Calculated properties

A freestanding [100]-oriented nanowire, 0.64 nm in diameter, of orthorhombic NiSi in Pnma (14 atoms per unit cell, composition Ni7Si7, T = 300 K, transport along the wire axis) was studied in PBEsol on rescaled r2SCAN geometries (remark: not checked against measurements; partly reconstructed from the ideal cut; functionals differ widely on its moments), where its ballistic conductance Gb equals 1.96 G₀, its area-normalized ballistic conductance equals 0.469 ×10¹⁵ S/m², its Sharvin conductance per unit area relative to the bulk value equals 0.716 and its fraction of bulk conductivity at the same constant scattering time equals 0.190.